Calculated properties

Si-Si cleavage by F⁻(aq) in SiGe modeled as the Si(OH)3-Si(GeH3)3 cluster, associative attack at 1 molar etchant, with 3 more water molecules included explicitly | LC-ωPBE-D3(BJ)/SMD//B3LYP-D4 (remark: this method missed its lab check; the change with temperature is unreliable) | log10 of the Eyring rate per bond in s⁻¹ (80 °C, 1 mol/L of etchant): 2.8